Computed values

| Compound | Space group | Theory | Remark | ΔE_f [eV atom⁻¹] |
|---|---|---|---|---|
| CdBeSSe | P3m1 | PBE+D3(BJ) | doubtful: it includes the strain energy of another functional's geometry | -0.58 |